* amorphous SiO2 surface with 4.1 OH nm⁻², etch step (*O)2Si(OH)2 + HF(g) + HF(g) → (*O)2SiF(OH) + HF(g) + H2O(g) (HF replacing OH, with a second HF as the proton's relay), initial first coordination shell of one Si: four O neighbors at 1.60, 1.63, 1.64, 1.64 Å, in-plane cell area 1.45 nm²: RPBE//r2SCAN+rVV10 (remark: not checked against measurements; one patch of a glass that a learned potential made; one site of one small amorphous model; the surface is metastable, as it has a lower form) co-adsorption energy of both molecules before reaction (negative if bound) -0.76 eV, reaction energy (from the separated reactants to the separated products) -0.08 eV, reaction energy (from the separated reactants to the separated products, at the best site found) -0.41 eV, reaction energy (from the separated reactants to the adsorbed products, before desorption) -0.46 eV, desorption energy of both gaseous products 0.37 eV